First-principles data

| formula | symmetry | theory | CIELAB lightness L* | CIELAB a* (+ red, − green) | CIELAB yellow-blue coordinate b* | metric chroma C*<sub>ab</sub> |
|---|---|---|---|---|---|---|
| Fe2MnGa | Immm | r²SCAN | 77 | 0.00 | 3 | 3 |
| Ba<sub>2</sub>AgAu<sub>3</sub>Sn<sub>4</sub> | P-4m2, #115 | r²SCAN | 74 | 2 | -2 | 3 |
| Sn<sub>6</sub>PSe<sub>3</sub>S<sub>2</sub> | C2/m, #12 | r²SCAN+rVV10 | 83 | -3 | -4 | 5 |
| In<sub>4</sub>As<sub>3</sub>Se | I-42m, #121 | r²SCAN+rVV10 | 60 | -5 | -10 | 11 |
| Sc<sub>5</sub>BeAl<sub>4</sub> | P4/mmm, #123 | r²SCAN | 80 | -1 | 2 | 2 |
| Ag<sub>2</sub>GaAl<sub>4</sub> | R-3m, #166 | r²SCAN | 91 | 1 | -1 | 1 |
| MnPd6Sn | P4/mmm | r²SCAN | 82 | -2 | 1 | 2 |
| HfVN | P4/nmm | r²SCAN | 70 | 2 | -2 | 3 |
| Zr<sub>4</sub>NiGa | I422, #97 | r²SCAN | 79 | 0.00 | 0.00 | 1 |
| Co<sub>3</sub>NiB<sub>4</sub> | Pm, #6 | r²SCAN | 80 | 0.00 | 8 | 8 |
| La<sub>3</sub>O<sub>2</sub>N | Fddd, #70 | r²SCAN | 75 | 17 | 82 | 84 |
| Rh<sub>2</sub>TiIn | I4/mmm, #139 | r²SCAN | 77 | 3 | -4 | 5 |
| LaCu<sub>5</sub>In<sub>7</sub> | Imm2, #44 | r²SCAN | 86 | 1 | 3 | 3 |
| Ti<sub>3</sub>Ge | Pmmn, #59 | r²SCAN | 78 | -1 | 4 | 4 |
| NiAuS<sub>2</sub> | R-3m, #166 | r²SCAN | 68 | -2 | 2 | 3 |
| ordered Mg<sub>0.25</sub>Zn<sub>0.75</sub>Ni | P4/mmm, #123 | r²SCAN | 80 | 0.00 | 14 | 14 |
| Ca<sub>2</sub>Ir<sub>2</sub>Ge<sub>2</sub>B | C2/m, #12 | r²SCAN | 69 | 2 | -2 | 3 |
| CaPtGa | P6<sub>3</sub>/mmc, #194 | r²SCAN | 79 | -3 | 2 | 4 |
| ordered Ga<sub>0.7</sub>Al<sub>0.3</sub> | C2/m, #12 | r²SCAN | 98 | 0.00 | 0.00 | 0.00 |
| SrRh<sub>3</sub>Ga<sub>2</sub> | P6/mmm, #191 | r²SCAN | 82 | -4 | 6 | 7 |
| CuScTe<sub>2</sub> | P2/m, #10 | r²SCAN+rVV10 | 68 | 2 | -4 | 4 |
| LaFeAl<sub>3</sub> | Pm-3m, #221 | r²SCAN | 74 | -3 | 2 | 4 |
| Mg<sub>6</sub>PdGa | I4/mmm, #139 | r²SCAN | 93 | 0.00 | 0.00 | 0.00 |
| Sr<sub>2</sub>IrCu | R3m, #160 | r²SCAN+rVV10 | 70 | 5 | -3 | 6 |
| La<sub>6</sub>AlSe<sub>5</sub> | C2/m, #12 | r²SCAN+rVV10 | 61 | -7 | 12 | 14 |
| lanthanum carbide (LaC<sub>2</sub>) | C2/c, #15 | r²SCAN | 81 | -3 | 64 | 64 |
| Ca<sub>2</sub>LaGe<sub>4</sub> | Immm, #71 | r²SCAN | 68 | -4 | -7 | 8 |
| Ba<sub>2</sub>Pd<sub>6</sub>AuSb | C2/m, #12 | r²SCAN | 78 | -2 | 1 | 2 |
| ZrRhGe | P-62m, #189 | r²SCAN | 76 | -2 | -3 | 3 |
| HfNi2Si3 | I4/mmm | r²SCAN | 77 | 0.00 | 4 | 4 |
| Y<sub>4</sub>GaTe<sub>2</sub>Se | P2/m, #10 | r²SCAN+rVV10 | 62 | 2 | 3 | 3 |
| La12Ir6In | Im-3 | r²SCAN | 78 | 2 | 5 | 5 |